ZrPS [C2/m, monoclinic], point defect Se$_{S}$, 1 in 10; GGA-PBEsol; density of states within about 0.4 eV of the Fermi level 0.185 states/eV per atom
TaIr$_5$Al$_4$ [P4/mmm, tetragonal], point defect Ta$_{Al}^{×}$ (site 1 of 2), 40-atom cell; SCAN+rVV10; density of states within about 0.4 eV of the Fermi level 0.213 states/eV per atom
Hf$_2$ZrCo$_4$Si$_4$ [Immm, orthorhombic]; OFR2; density of states within about 0.4 eV of the Fermi level 0.661 states/eV per atom
Sc$_4$AsTe$_3$ [Cmmm, orthorhombic], point defect P$_{As}$, 1 in 4; DFT-LDA; density of states within about 0.4 eV of the Fermi level 0.597 states/eV per atom
NbNiB [P-62m]; r²SCAN+rVV10; density of states within about 0.4 eV of the Fermi level 0.534 states/eV per atom
TaIr$_8$Al$_{27}$ [Cm, monoclinic], close pair; GGA-PBEsol; density of states within about 0.4 eV of the Fermi level 0.206 states/eV per atom
Sr$_2$MgRhO$_6$ [R$\bar{3}$, rhombohedral], point defect Eu$_{Sr}$, 1 in 6; GGA-PBEsol (remark: not the ground state; doubtful); density of states within about 0.4 eV of the Fermi level 0.615 states/eV per atom; spin polarisation near the Fermi level 30.89 %; net spin moment of the cell 8.992 μB; largest spin moment on one atom 6.158 μB
TaMn2B4 [Immm], C substituting for B (3-fold site), 1 in 20; HSE; density of states within about 0.4 eV of the Fermi level 0.203 states/eV per atom; spin polarisation near the Fermi level 9.82 %; net spin moment of the cell 26.42 μB; largest spin moment on one atom 2.958 μB
Ti5Al2C2N [R-3m], Sn substituting for Ti (next to 3 C), 1 in 20; vdW-DF-cx; density of states within about 0.4 eV of the Fermi level 0.409 states/eV per atom
YZn2Al2 [I4/mmm], neutral Ne interstitial, 25-atom cell; r²SCAN; density of states within about 0.4 eV of the Fermi level 0.254 states/eV per atom
Sr$_2$Cu$_4$GeAs$_3$ [C222, orthorhombic], point defect Hf$_{Sr}$, 1 in 6; HSE; density of states within about 0.4 eV of the Fermi level 0.155 states/eV per atom
MoIr2Co [I4/mmm], neutral Co-on-Mo antisite, 32-atom cell; r²SCAN; density of states within about 0.4 eV of the Fermi level 0.685 states/eV per atom; spin polarisation near the Fermi level -13.08 %; net spin moment of the cell 16.76 μB; largest spin moment on one atom 1.939 μB
NbSnS2Se2 [P-3m1]; DFT-LDA; density of states within about 0.4 eV of the Fermi level 0.323 states/eV per atom
V$_2$Ir$_9$Cu [P4/mmm, tetragonal], point defect Va$_{Ir}^{×}$ (site 4 of 4), 48-atom cell; GGA-PBEsol; density of states within about 0.4 eV of the Fermi level 0.803 states/eV per atom
NbTi$_3$Si$_3$Ge [Pm, monoclinic]; HSE; density of states within about 0.4 eV of the Fermi level 0.407 states/eV per atom
Al2AsSb [R-3m], neutral H interstitial, 28-atom cell; DFT-LDA; density of states within about 0.4 eV of the Fermi level 0.350 states/eV per atom